compound & space group & case & theory & remark & result & measured \\
\hline
orthorhombic CdHg$_{2}$Se$_{2}$Te & No. 36 & (100) slab, 19.8 Å thin film & r²SCAN+D3(BJ)-ATM & - & ionization energy 5.45 eV & - \\
trigonal Ba-Sr-Pt-Ga compound BaSrPt$_{2}$Ga$_{2}$ & No. 164 & La$_\text{Ba}$, 1 out of 4 & HSE06 & - & density of states within about 0.4 eV of the Fermi energy 0.549 states/eV per atom & - \\
monoclinic Mn-Zn-Ga compound MnZn$_{11}$Ga & No. 8 & - & PBEsol+DMFT & - & maximum long-time d-shell magnetic moment in the paramagnetic phase 1.964 Bohr magnetons; instantaneous d-shell moment (maximum over sites) 2.579 Bohr magnetons; mass enhancement m*/m 2.764 & - \\
LaY3Lu2N6 & C2 & - & r²SCAN+rVV10 & doubtful & conduction-band effective mass 0.20 m0 & - \\
HfVS$_{2}$Se$_{2}$ & - & Cr$_\text{V}$ in a sheet, 1 out of 6 & PBEsol & doubtful: the cells may be in different spin or electronic states, so their differences needn't come from the stated change & density of states within about 0.4 eV of the Fermi energy 0.400 states/eV per atom; spin polarisation in the vicinity of the Fermi level 27.77 %; cell spin magnetic moment 5.05 Bohr magnetons; highest spin moment of any atom 2.490 Bohr magnetons & - \\
cubic Ta-Ir-Cu compound TaIrCu$_{4}$ & No. 216 & Ag$_\text{Cu}$, 1 out of 16 & r2SCAN & - & density of states within about 0.4 eV of the Fermi energy 0.326 states/eV per atom & - \\
tetragonal rubidium potassium technetium oxide (Rb$_{2}$KTcO$_{4}$) & No. 82 & - & r2SCAN & - & calculated E$_{g}$^dir 1.430 eV & - \\
tetragonal Mg-Sc-Ag compound Mg$_{4}$Sc$_{3}$Ag & No. 123 & (110) slab, 9.8 Å thin film & HSE06 & - & calculated band gap E$_{g}$ 0.00 eV & - \\
BeHgS2 & Pmn21 & (010) surface, 22.9 Å film & PBEsol & - & EA 4.36 eV & - \\
orthorhombic Pb$_{6}$SSe$_{3}$Te$_{2}$ & No. 25 & In$_\text{Pb}$ (site 2 of 6), 1 out of 12 & LDA & - & calculated HOMO-LUMO gap 0.000 eV & - \\
Sr3Nb2O7 & I4/mmm & Ta substituting for Nb, 1 in 4 & GAM & - & substitution energy -0.07 eV & - \\
BSi2P & I-42d & Sn substituting for P, 1 in 16 & r2SCAN & - & lattice parameter a 4.981 Å; lattice parameter c 9.935 Å; doped-site bond distance d$_{avg}$, averaged over the 4 nearest neighbours 2.474 Å; relative change in mean atomic volume 1.343 % & - \\
rhombohedral GeAs$_{2}$Te$_{4}$ & No. 166 & W$_\text{Ge}$, 1 out of 4 & r²SCAN+rVV10 & - & lattice parameter a 4.099 Å; lattice parameter c 39.91 Å; doped-site bond distance d$_{avg}$, averaged over the 6 nearest neighbours 2.784 Å; relative change in mean atomic volume -0.346 % & - \\
YTlGeBr6 & P312 & (11-20) surface, 14.4 Å film & HSE06 & - & surface energy σ 0.13 J m-2 & - \\
orthorhombic rubidium thallium bromide (Rb$_{2}$TlBr$_{3}$) & No. 71 & (100) slab, 9.5 Å thin film & HSE12 & - & ionization energy 5.88 eV & - \\
Ge2PtSe2Te2 & C2/m & - & r²SCAN+D3(BJ) & doubtful: the gap is so narrow that the bands may be crossed or inverted & calculated E$_{g}$^dir 0.192 eV & - \\
orthorhombic Zr-Ga compound Zr$_{3}$Ga$_{5}$ & No. 63 & Ti$_\text{Zr}$ (9-fold site), 1 out of 12 & r2SCAN & - & lattice parameter a 8.838 Å; cell length b 7.075 Å; lattice parameter c 8.978 Å; doped-site bond distance d$_{avg}$, averaged over the 9 nearest neighbours 2.802 Å; relative change in mean atomic volume -1.085 % & - \\
monoclinic Hf$_{3}$Ti$_{2}$S$_{4}$Se$_{6}$ & No. 8 & - & PET-OMAD-S (machine-learned potential) & doubtful: it includes the strain energy of another functional's geometry & formation enthalpy -1.34 eV/atom & - \\
Cd4S3Te & Cm & (010) surface, 10.6 Å film & r²SCAN+rVV10 & - & surface energy σ 0.42 J m-2 & - \\
triclinic Ta-Ir-Rh-Ni compound Ta$_{4}$IrRhNi$_{16}$ & No. 2 & - & MACE-MPA-0 (machine-learned potential) & - & formation enthalpy -0.27 eV/atom & - \\
scandium orthoaluminate perovskite & No. 62 & - & r2SCAN & - & calculated widest gap in the density of states around E$_{F}$ 5.189 eV; calculated HOMO-LUMO gap 5.189 eV & - \\
nickel(IV) oxide (NiO$_{2}$) & - & S$_\text{O}$ in a sheet, 1 out of 24 & r2SCAN & doubtful & EA 6.56 eV & - \\
GaAlS3 & R32 & P substituting for S (site 1 of 2), 1 in 24 & HSE06 & - & calculated widest gap in the density of states around E$_{F}$ 1.033 eV; calculated HOMO-LUMO gap 1.033 eV; cell spin magnetic moment 1 Bohr magnetons; highest spin moment of any atom 0.400 Bohr magnetons & - \\
hexagonal Mg-Ir-Pt-Al compound Mg$_{4}$IrPtAl$_{2}$ & No. 187 & (11-20) slab, 4.3 Å thin film & PBEsol & - & electron work function 3.81 eV & - \\
trigonal La-Co-Zn compound LaCoZn & No. 157 & - & r2SCAN & - & density of states within about 0.4 eV of the Fermi energy 0.772 states/eV per atom & - \\
Cr2B & I4/mcm & (100) surface, 10.2 Å film & PBEsol & - & surface energy σ 4.69 J m-2 & - \\
orthorhombic calcium copper oxide (CaCu$_{2}$O$_{3}$) & No. 59 & (100) slab, 8.1 Å thin film & PBEsol & - & surface energy σ 0.58 J m-2 & - \\
tetragonal Co-Ni-Al compound Co$_{2}$NiAl$_{5}$ & No. 107 & (100) slab, 9.9 Å thin film & r²SCAN+rVV10 & - & surface energy σ 1.77 J m-2 & - \\
monoclinic potassium hexabromoiridate (K$_{2}$IrBr$_{6}$) & No. 12 & (001) slab, 11.9 Å thin film & PBEsol & - & net magnetization 0.10 μ_B/atom & - \\
tetragonal iridium silicide (Ir$_{3}$Si) & No. 140 & Hf$_\text{Ir}$ (13-fold site), 1 out of 24 & PBEsol & - & density of states within about 0.4 eV of the Fermi energy 0.571 states/eV per atom & - \\
Y2Zn2Al & P4/mbm & (100) surface, 13.8 Å film & r2SCAN & - & nearest-neighbor distance averaged over all atoms 2.739 Å; slab thickness between the outermost nuclei 12.58 Å; minimum interatomic distance 2.516 Å & - \\
YTaO4 & Pmn21 & (110) surface, 9.7 Å film & HSE06 & doubtful: the cells may differ in a second way, such as a distortion that only some of them made, so their differences needn't come from the stated change & calculated band gap E$_{g}$ 4.68 eV & bulk YTaO4 (phase not stated): optical gap 5.0 eV (luminescence excitation spectrum) \\